## Pd₅Ga₃ (Pbam, no. 55), at the r2SCAN equilibrium geometry, lattice constants ordered c < a < b
LAK + Boltzmann transport with a constant mean free path results
remark: the same calculation in r2SCAN missed its lab check
apparent carrier density from the size of the mean Hall coefficient at 295 K: 1.84 ×10²² cm⁻³
Hall mobility at 295 K per nm of mean free path: 1.93 cm²/(V s)

## Ru₂Al₃ (I4/mmm, no. 139), at the r2SCAN equilibrium geometry
LAK + Boltzmann transport with a constant mean free path results
remark: the same calculation in r2SCAN missed its lab check; so anisotropic that a polycrystal's value can lie far from the mean
apparent carrier density from the size of the mean Hall coefficient at 295 K: 1.97 ×10²² cm⁻³
Hall mobility at 295 K per nm of mean free path: 1.86 cm²/(V s)

## Hf₃Cu₄Si₄ (Immm, no. 71), r2SCAN-optimized geometry with lattice parameters a < b < c
r2SCAN + Boltzmann transport with a constant mean free path results
remark: this method missed its lab check
apparent carrier density from the size of the mean Hall coefficient at 295 K: 2.57 ×10²² cm⁻³
Hall mobility at 295 K per nm of mean free path: 1.39 cm²/(V s)

## SrNiGe (Pnma, no. 62), after r2SCAN structural relaxation, unit cell with b < a < c
LAK + Boltzmann transport with a constant mean free path results
remark: the same calculation in r2SCAN missed its lab check; so anisotropic that a polycrystal's value can lie far from the mean
apparent carrier density from the size of the mean Hall coefficient at 295 K: 1.77 ×10²² cm⁻³
Hall mobility at 295 K per nm of mean free path: 1.30 cm²/(V s)

## Ag2BiO3 (Pnna), r2SCAN structure, axes a < b < c
r2SCAN + SOC + Boltzmann transport with a constant mean free path results
remark: the same calculation in r2SCAN missed its lab check; its Fermi surface is small, so slight doping could change this greatly; so anisotropic that a polycrystal's value can lie far from the mean
apparent carrier density from the size of the mean Hall coefficient at 295 K: 0.0414 ×10²² cm⁻³
Hall mobility at 295 K per nm of mean free path: 7.43 cm²/(V s)

## Y2Au2In (P4/mbm), r2SCAN structure
r2SCAN + SOC + Boltzmann transport with a constant mean free path results
remark: the same calculation in r2SCAN missed its lab check; the mean Hall coefficient's sign depends on the scattering that is assumed; so anisotropic that a polycrystal's value can lie far from the mean
apparent carrier density from the size of the mean Hall coefficient at 295 K: 3.87 ×10²² cm⁻³
Hall mobility at 295 K per nm of mean free path: 0.886 cm²/(V s)

## CaSi₂ (calcium disilicide) (I4₁/amd, no. 141), at the r2SCAN equilibrium geometry
HSE06 + Boltzmann transport with a constant mean free path results
remark: the same calculation in r2SCAN missed its lab check
apparent carrier density from the size of the mean Hall coefficient at 295 K: 4.77 ×10²² cm⁻³
Hall mobility at 295 K per nm of mean free path: 0.615 cm²/(V s)

## Pd3Tl2Se2 (R-3m), r2SCAN structure
HSE06 + Boltzmann transport with a constant mean free path results
remark: the same calculation in r2SCAN missed its lab check
apparent carrier density from the size of the mean Hall coefficient at 295 K: 1.71 ×10²² cm⁻³
Hall mobility at 295 K per nm of mean free path: 1.49 cm²/(V s)

## filled Re3B-type V₃PN, relaxed using the r2SCAN functional, a the shortest axis and b the longest
HSE06 + Boltzmann transport with a constant mean free path results
remark: the same calculation in r2SCAN missed its lab check
apparent carrier density from the size of the mean Hall coefficient at 295 K: 1.80 ×10²² cm⁻³
Hall mobility at 295 K per nm of mean free path: 2.45 cm²/(V s)

## B19 WIr, after r2SCAN structural relaxation, unit cell with b < a < c
r2SCAN + Boltzmann transport with a constant mean free path results
remark: this method missed its lab check
apparent carrier density from the size of the mean Hall coefficient at 295 K: 4.37 ×10²² cm⁻³
Hall mobility at 295 K per nm of mean free path: 1.89 cm²/(V s)

## simple cubic antimony, at the r2SCAN equilibrium geometry
r2SCAN + Boltzmann transport with a constant mean free path results
remark: this method missed its lab check; without dispersion, so weakly bound layers or chains may lie too far apart; the lattice has imaginary phonons at 295 K in one or more functionals; the bands' parts of the mean Hall coefficient nearly cancel, so unequal scattering could change even its sign
apparent carrier density from the size of the mean Hall coefficient at 295 K: 32.1 ×10²² cm⁻³
Hall mobility at 295 K per nm of mean free path: 0.268 cm²/(V s)

## La3Ni3Zn (Cmcm), r2SCAN structure, axes a < b < c
r2SCAN + Boltzmann transport with a constant mean free path results
remark: this method missed its lab check
apparent carrier density from the size of the mean Hall coefficient at 295 K: 2.55 ×10²² cm⁻³
Hall mobility at 295 K per nm of mean free path: 1.21 cm²/(V s)

## rock-salt lanthanum monosulfide (Fm-3m, no. 225), at the r2SCAN equilibrium geometry
PBEsol + Boltzmann transport with a constant mean free path results
remark: the same calculation in r2SCAN missed its lab check; without dispersion, so weakly bound layers or chains may lie too far apart
apparent carrier density from the size of the mean Hall coefficient at 295 K: 2.29 ×10²² cm⁻³
Hall mobility at 295 K per nm of mean free path: 2.39 cm²/(V s)

## Pt5Bi8I3 (C2/m), r2SCAN structure, axes b < c < a
LAK + Boltzmann transport with a constant mean free path results
remark: the same calculation in r2SCAN missed its lab check; without dispersion, so weakly bound layers or chains may lie too far apart; so anisotropic that a polycrystal's value can lie far from the mean
apparent carrier density from the size of the mean Hall coefficient at 295 K: 0.269 ×10²² cm⁻³
Hall mobility at 295 K per nm of mean free path: 4.44 cm²/(V s)

## Fe3Al2Si4 (Cmcm), r2SCAN structure, axes a < c < b
PBEsol + Boltzmann transport with a constant mean free path results
remark: the same calculation in r2SCAN missed its lab check; so anisotropic that a polycrystal's value can lie far from the mean
apparent carrier density from the size of the mean Hall coefficient at 295 K: 0.275 ×10²² cm⁻³

## MgAu₂Ga (P6₃/mmc, no. 194), at the r2SCAN equilibrium geometry
HSE06 + Boltzmann transport with a constant mean free path results
remark: the same calculation in r2SCAN missed its lab check; so anisotropic that a polycrystal's value can lie far from the mean
apparent carrier density from the size of the mean Hall coefficient at 295 K: 2.20 ×10²² cm⁻³
Hall mobility at 295 K per nm of mean free path: 2.03 cm²/(V s)

## Pt₂CuAl (P4/mmm, no. 123), at the r2SCAN equilibrium geometry
LAK + Boltzmann transport with a constant mean free path results
remark: the same calculation in r2SCAN missed its lab check
apparent carrier density from the size of the mean Hall coefficient at 295 K: 1.16 ×10²² cm⁻³
Hall mobility at 295 K per nm of mean free path: 2.69 cm²/(V s)

## V₂P (divanadium phosphide) (Pnma, no. 62), after r2SCAN structural relaxation, unit cell with b < a < c
LAK + Boltzmann transport with a constant mean free path results
remark: the same calculation in r2SCAN missed its lab check
apparent carrier density from the size of the mean Hall coefficient at 295 K: 4.39 ×10²² cm⁻³
Hall mobility at 295 K per nm of mean free path: 1.15 cm²/(V s)

## Hf₂Cd (I4/mmm, no. 139), at the r2SCAN equilibrium geometry
PBEsol + Boltzmann transport with a constant mean free path results
remark: the same calculation in r2SCAN missed its lab check
apparent carrier density from the size of the mean Hall coefficient at 295 K: 1.37 ×10²² cm⁻³
Hall mobility at 295 K per nm of mean free path: 2.86 cm²/(V s)

## La₂Rh₂In (P4/mbm, no. 127), at the r2SCAN equilibrium geometry
r2SCAN + SOC + Boltzmann transport with a constant mean free path results
remark: the same calculation in r2SCAN missed its lab check
apparent carrier density from the size of the mean Hall coefficient at 295 K: 1.48 ×10²² cm⁻³
Hall mobility at 295 K per nm of mean free path: 1.67 cm²/(V s)

## Zr₆PtSb₂ (P-62m, no. 189), at the r2SCAN equilibrium geometry
r2SCAN + Boltzmann transport with a constant mean free path results
remark: this method missed its lab check; so anisotropic that a polycrystal's value can lie far from the mean
apparent carrier density from the size of the mean Hall coefficient at 295 K: 0.777 ×10²² cm⁻³
Hall mobility at 295 K per nm of mean free path: 4.50 cm²/(V s)

## Zr₅Sb₃S (P6₃/mcm, no. 193), at the r2SCAN equilibrium geometry
LAK + Boltzmann transport with a constant mean free path results
remark: the same calculation in r2SCAN missed its lab check; so anisotropic that a polycrystal's value can lie far from the mean
apparent carrier density from the size of the mean Hall coefficient at 295 K: 0.830 ×10²² cm⁻³
Hall mobility at 295 K per nm of mean free path: 3.11 cm²/(V s)

## Li₂PdH₂ (I4/mmm, no. 139), at the r2SCAN equilibrium geometry
HSE06 + Boltzmann transport with a constant mean free path results
remark: the same calculation in r2SCAN missed its lab check; so anisotropic that a polycrystal's value can lie far from the mean
apparent carrier density from the size of the mean Hall coefficient at 295 K: 0.947 ×10²² cm⁻³
Hall mobility at 295 K per nm of mean free path: 1.69 cm²/(V s)

## Au₂PbP₂ (Cmcm, no. 63), relaxed using the r2SCAN functional, a the shortest axis and b the longest
LAK + Boltzmann transport with a constant mean free path results
remark: the same calculation in r2SCAN missed its lab check
apparent carrier density from the size of the mean Hall coefficient at 295 K: 7.16 ×10²² cm⁻³
Hall mobility at 295 K per nm of mean free path: 0.555 cm²/(V s)